Computed values

## Lu2Th3Sn3B (space group P63/mcm), spin-orbit: if heavy
Ziman's formula (on r2SCAN's electron-phonon coupling, with PBEsol's spin-orbit correction) results
r2SCAN phonon-limited temperature coefficient of resistivity α at 300 K with any correction for spin-orbit coupling: 0.364 % per K

## orthorhombic K2AgAu2 (space group #71), spin-orbit: if heavy
Ziman's formula (on r2SCAN's electron-phonon coupling, with PBEsol's spin-orbit correction) results
r2SCAN phonon-limited temperature coefficient of resistivity α at 300 K with any correction for spin-orbit coupling: 0.340 % per K

## tetragonal Ta2VRe2 (space group #107)
Ziman's formula (on r2SCAN's electron-phonon coupling, with PBEsol's spin-orbit correction) results
r2SCAN phonon-limited temperature coefficient of resistivity α at 300 K with any correction for spin-orbit coupling: 0.381 % per K

## cubic Li2NiSn (space group #216), spin-orbit: if heavy
Ziman's formula (on r2SCAN's electron-phonon coupling, with PBEsol's spin-orbit correction) results
r2SCAN phonon-limited temperature coefficient of resistivity α at 300 K with any correction for spin-orbit coupling: 0.376 % per K

## Ni2SbAs (space group P-6m2), spin-orbit: if heavy
Ziman's formula (on r2SCAN's electron-phonon coupling, with PBEsol's spin-orbit correction) results
r2SCAN phonon-limited temperature coefficient of resistivity α at 300 K with any correction for spin-orbit coupling: 0.352 % per K

## rhombohedral Sc5As3Te2 (space group #166), spin-orbit: if heavy
Ziman's formula (on r2SCAN's electron-phonon coupling, with PBEsol's spin-orbit correction) results
r2SCAN phonon-limited temperature coefficient of resistivity α at 300 K with any correction for spin-orbit coupling: 0.379 % per K

## Y5Sb4Se (space group I4/m), spin-orbit: if heavy
Ziman's formula (on r2SCAN's electron-phonon coupling, with PBEsol's spin-orbit correction) results
r2SCAN phonon-limited temperature coefficient of resistivity α at 300 K with any correction for spin-orbit coupling: 0.357 % per K

## trigonal Pd5Zn5Sb (space group #156), spin-orbit: if heavy
Ziman's formula (on r2SCAN's electron-phonon coupling, with PBEsol's spin-orbit correction) results
r2SCAN phonon-limited temperature coefficient of resistivity α at 300 K with any correction for spin-orbit coupling: 0.348 % per K

## tetragonal PtCd (space group #123), spin-orbit: if heavy
Ziman's formula (on r2SCAN's electron-phonon coupling, with PBEsol's spin-orbit correction) results
r2SCAN phonon-limited temperature coefficient of resistivity α at 300 K with any correction for spin-orbit coupling: 0.344 % per K

## tetragonal ScHfZrN3 (space group #107), spin-orbit: if heavy
Ziman's formula (on r2SCAN's electron-phonon coupling, with PBEsol's spin-orbit correction) results
r2SCAN phonon-limited temperature coefficient of resistivity α at 300 K with any correction for spin-orbit coupling: 0.449 % per K

## epsilon-Ag3Sn
Ziman's formula (on r2SCAN's electron-phonon coupling, with PBEsol's spin-orbit correction) results
r2SCAN phonon-limited temperature coefficient of resistivity α at 300 K with any correction for spin-orbit coupling: 0.343 % per K

## cubic TaZn3 (space group #221), spin-orbit: if heavy
Ziman's formula (on r2SCAN's electron-phonon coupling, with PBEsol's spin-orbit correction) results
r2SCAN phonon-limited temperature coefficient of resistivity α at 300 K with any correction for spin-orbit coupling: 0.358 % per K

## CaW4C4 (space group I4/m), spin-orbit: if heavy
Ziman's formula (on r2SCAN's electron-phonon coupling, with PBEsol's spin-orbit correction) results
r2SCAN phonon-limited temperature coefficient of resistivity α at 300 K with any correction for spin-orbit coupling: 0.391 % per K

## 1T-silicon ditelluride
Ziman's formula (on r2SCAN's electron-phonon coupling, with PBEsol's spin-orbit correction) results
r2SCAN phonon-limited temperature coefficient of resistivity α at 300 K with any correction for spin-orbit coupling: 0.351 % per K

## cubic La3ThP4 (space group #221), spin-orbit: if heavy
Ziman's formula (on r2SCAN's electron-phonon coupling, with PBEsol's spin-orbit correction) results
r2SCAN phonon-limited temperature coefficient of resistivity α at 300 K with any correction for spin-orbit coupling: 0.376 % per K